DFT results

formula & theory & stretched Ta-H bond length in the TS geometry (bond breaking) [Å] & magnitude of the imaginary frequency at the transition state in the rigid-slab approximation [1/cm] & net Bader charge of the adsorbate at the transition state [e] & ZPE correction to E_a,fwd [eV] \\
\hline
reaction TaH(Cp)* → Ta(Cp)* + H* on Si-terminated TaSi2(10-12) & rev-vdW-DF2 & 2.61 & 433 & 0.46 & -0.08 \\